Cs3Ag2Cl3Br2(100) surface (I4/mmm, #139) (film thickness 5.1 Å) was studied in HISS, where its calculated minimum direct energy gap equals 4.751 eV.
Within HSE12s, BaPtAuAs2 (P4/nmm, #129) is found to have a density of electronic states g(E) within roughly 0.4 eV on either side of the Fermi level of 0.272 states/eV per atom.
Within SCAN+rVV10, a nanosheet of WMoS3Se (C2/m, #12) (3-layer) is found to have a conduction-band effective mass of 0.46 m₀.
BaSrAu3 (Amm2, #38) was studied in DFT-PBEsol, where its cell volume per atom equals 27.9 A^3/atom.
Within r2SCAN+SOC, Pt substituting for Pd in L12 TiPd3 (Pm-3m) (8.33% Pt) is found to have a density of electronic states g(E) within roughly 0.4 eV on either side of the Fermi level of 0.773 states/eV per atom.
V5Cr4Ni(110) surface (P4/mmm, #123) (film thickness 8.2 Å) was studied in HSEsol, where its electron work function equals 4.96 eV.
Ti3GaC (Cmmm, #65) was studied in DFT-r2SCAN, where its lattice constant a equals 5.798 Å, its unit-cell parameter b equals 12.08 Å and its cell length c equals 4.098 Å.
Gallium-site zinc in TiPt2Ga (Pmmn, #59) (1/8 substitution) was studied in r2SCAN+D3(BJ)+SOC (remark: doubtful: it includes the strain energy of another functional's geometry), where its substitution energy E_sub equals 0.00 eV.
Within DFT (LDA), Nb6AlGaC2 (Amm2, #38) is found to have a density of electronic states g(E) within roughly 0.4 eV on either side of the Fermi level of 0.463 states/eV per atom.
Ba2Ag5BiS6 (C2/m) was studied in DFT-HSE06, where its calculated widest DOS gap near the Fermi level EF equals 2.070 eV and its calculated energy separation between the highest filled and lowest empty states equals 2.070 eV.
The (110) surface of Li4UO5 (I4/m) (4.7 Å film) was studied in DFT-HSE06, where its mean nearest-neighbour distance equals 1.922 Å, its film thickness (nucleus to nucleus) equals 3.435 Å and its closest atom–atom distance equals 1.848 Å.
Within DFT-r2SCAN, Ir6NiRu (Cmmm, #65) is found to have a density of electronic states g(E) within roughly 0.4 eV on either side of the Fermi level of 1.062 states/eV per atom and an excess enthalpy over a mechanical mixture of I4/mmm Ir3Ni and I4/mmm Ir3Ru of 12.57 meV per atom.